Within r2SCAN+U, Tutton salt K2Ni(SeO4)2·6H2O is found to have a hole effective density of states (Nv) at 300 K of 3.5e+20 cm^-3, a spacing between the uppermost valence band and the next one of like spin of 0.00 eV and an E_VBM − E_VBM(opposite spin) of 0.31 eV.